DFT results

According to r2SCAN+rVV10, pseudomorphic Al on bare cubic TaN(100) (3 monolayers) (remark: includes a change of the substrate itself; a soft, vacancy-free slab, unlike the real crystal) has a Bader charge per atom of the first layer of 0.56 e.